At the PBE level, the (11-20) surface of FeSb (P63/mmc) (6.0 Å film) shows a DOS near E_F (about ±0.2 eV) of 1.473 states/eV per atom, a spin polarization near the Fermi level of -58.89 % and a maximum site-projected spin moment of 2.538 μ_B.

According to PBE, a (11-20) slab of InZnNiSb (P3m1, trigonal) (4.2 Å thick film) has a DOS near E_F (about ±0.2 eV) of 0.871 states/eV per atom.

According to PBEsol, the (100) surface of FeBiI (Pmn21) (5.6 Å film) (remark: doubtful) has a DOS near E_F (about ±0.2 eV) of 0.782 states/eV per atom and a spin polarization near the Fermi level of -21.10 %.

At the PBE+rVV10L level, the (110) surface of Mo (Im-3m) (4.5 Å film) shows a DOS near E_F (about ±0.2 eV) of 1.074 states/eV per atom.

According to r2SCAN, a (10-11)-oriented slab of TiO (thickness ≈ 7 Å, N substituted for the outermost O) has a DOS near E_F (about ±0.2 eV) of 0.298 states/eV per atom, a spin polarization near the Fermi level of -5.59 % and a maximum site-projected spin moment of 0.225 μ_B.

At the PBEsol level, a (010)-oriented slab of SnHfO4 (film thickness ca. 10 Å, Miller indices {110} in the underlying tetragonal lattice, Se substitution at the outermost O positions) shows a DOS near E_F (about ±0.2 eV) of 0.076 states/eV per atom.

At the PBE level, a (110) slab of TiLuN2 (P4/mmm, tetragonal) (8.9 Å thick film) shows a DOS near E_F (about ±0.2 eV) of 0.232 states/eV per atom.

According to PBEsol, a (111) slab of Pt3Gd (Pm-3m, cubic) (4.7 Å thick film) has a DOS near E_F (about ±0.2 eV) of 1.062 states/eV per atom, a spin polarization near the Fermi level of -1.60 % and a maximum site-projected spin moment of 6.908 μ_B.

According to PBEsol, a (110) slab of TaTiO4 (I41md, tetragonal) (4.7 Å thick film) has a DOS near E_F (about ±0.2 eV) of 0.456 states/eV per atom, a spin polarization near the Fermi level of 79.69 % and a maximum site-projected spin moment of 0.455 μ_B.

According to revPBE+D3(BJ), a (010) slab of ordered Ba0.5Sr0.5 (Cmmm, orthorhombic) (10.1 Å thick film) has a DOS near E_F (about ±0.2 eV) of 1.183 states/eV per atom.

According to r2SCAN, a (100) slab of Zr5C2N3 (C2/m, monoclinic) (10.9 Å thick film) has a DOS near E_F (about ±0.2 eV) of 0.282 states/eV per atom.

According to PBEsol, BaFe2P2 (I4/mmm) has a DOS near E_F (about ±0.2 eV) of 0.494 states/eV per atom.

At the LDA level, a freestanding sheet of PtTiSTe3 (Pm, monoclinic) (N = 2 layers) shows a DOS near E_F (about ±0.2 eV) of 0.256 states/eV per atom.

At the WC level, a (100) slab of Co2CaAs2 (I4/mmm, tetragonal) (4.0 Å thick film) shows a DOS near E_F (about ±0.2 eV) of 0.798 states/eV per atom and a maximum site-projected spin moment of 0.010 μ_B.

According to RPBE, NiCoHfSi2 (I-4m2, tetragonal) has a DOS near E_F (about ±0.2 eV) of 0.593 states/eV per atom, a spin polarization near the Fermi level of 6.37 % and a maximum site-projected spin moment of 0.450 μ_B.

At the PBEsol level, a (010) slab of Sn2Nb (Fddd, orthorhombic) (9.8 Å thick film) shows a DOS near E_F (about ±0.2 eV) of 0.672 states/eV per atom.

At the r2SCAN level, a (100) slab of B31 NiSi (7.8 Å thick film) (remark: doubtful) shows a DOS near E_F (about ±0.2 eV) of 0.495 states/eV per atom.

According to PBE, a (010) slab of WVSi4 (Cmmm, orthorhombic) (15.6 Å thick film) has a DOS near E_F (about ±0.2 eV) of 0.529 states/eV per atom.

At the PBE level, TiScN2 (Pmmn, orthorhombic) shows a DOS near E_F (about ±0.2 eV) of 0.311 states/eV per atom.

According to LDA, hcp Y (P63/mmc) has a DOS near E_F (about ±0.2 eV) of 1.997 states/eV per atom and an avg. Fermi velocity v_F of 2.619 10⁵ m/s.

According to PBE, a (10-10) slab of TaN (P-62m, hexagonal) (10.5 Å thick film) has a DOS near E_F (about ±0.2 eV) of 0.415 states/eV per atom.

At the PBEsol level, the (100) surface of ThPt2Si2 (P4/nmm) (4.3 Å film) shows a DOS near E_F (about ±0.2 eV) of 0.675 states/eV per atom.

According to PBE, BiInIr (F-43m, cubic) has a DOS near E_F (about ±0.2 eV) of 0.458 states/eV per atom and an avg. Fermi velocity v_F of 6.932 10⁵ m/s.

According to r2SCAN, HfTiSi2 (P21/m) has a DOS near E_F (about ±0.2 eV) of 0.260 states/eV per atom.

At the PBE level, a (110) slab of Zn2HfBa (P4/mmm, tetragonal) (9.9 Å thick film) shows a DOS near E_F (about ±0.2 eV) of 0.828 states/eV per atom.

According to PBEsol, a (001) slab of VO2(R) (7.0 Å thick film) has a DOS near E_F (about ±0.2 eV) of 0.473 states/eV per atom, a spin polarization near the Fermi level of 80.99 % and a maximum site-projected spin moment of 0.679 μ_B.

At the PBE level, a (100) slab of Ni2YGe2 (I4/mmm, tetragonal) (8.1 Å thick film) shows a DOS near E_F (about ±0.2 eV) of 0.680 states/eV per atom.

According to r2SCAN, a (100)-oriented slab of Rh5Ir (roughly 13 Å in thickness, a {111} face of the cubic parent, outermost rhodium substituted with platinum) (remark: doubtful) has a DOS near E_F (about ±0.2 eV) of 1.327 states/eV per atom.

At the PBE level, ordered WSi0.5Ge1.5 (Amm2, orthorhombic) shows a DOS near E_F (about ±0.2 eV) of 0.241 states/eV per atom.

At the PBE level, a (100) slab of CeLaO2Te (I4mm, tetragonal) (4.1 Å thick film) shows a DOS near E_F (about ±0.2 eV) of 1.973 states/eV per atom, a spin polarization near the Fermi level of 99.94 % and a maximum site-projected spin moment of 0.898 μ_B.

At the PBE level, body-centered cubic V shows a DOS near E_F (about ±0.2 eV) of 1.714 states/eV per atom and an avg. Fermi velocity v_F of 4.062 10⁵ m/s.

At the rev-vdW-DF2 level, a (111)-oriented slab of Al2Pd (thickness ≈ 14 Å, Cd substituted for the outermost Al) (remark: doubtful) shows a DOS near E_F (about ±0.2 eV) of 0.455 states/eV per atom.